A freestanding (10-10) thin film (t = 1.84 nm) of trigonal Al<sub>3</sub>Cu<sub>2</sub> (P-3m1, No. 164) (16 atomic planes, top and bottom surfaces terminated by aluminum) was studied in PBEsol on rescaled r2SCAN geometries (remark: not checked against measurements), where its excess energy over the bulk crystal (0 K, surplus atoms referred to Al metal) equals 0.138 eV/atom and its excess energy per nominal surface area (0 K, surplus atoms referred to Al metal) equals 1.40 J/m².